First-principles data

With r²SCAN, we obtain for an O atom (bonded to 1 In, 1 Ga and 2 Zn; 2.75 Å from the defect) at interstitial H (charge +1; as a hydroxyl; nearest metals Ga at 2.5 Å, Zn at 2.5 Å, Zn at 2.7 Å, Ga at 2.8 Å and Ga at 3.0 Å) in non-crystalline InGaZnO₄ (remark: such values missed their lab check; a learned potential made the glass; includes a lasting rearrangement of the glass) an electric quadrupole coupling constant C_Q of the O-17 nucleus of -2.55 MHz and an asymmetry parameter η of the electric field gradient tensor of 0.80.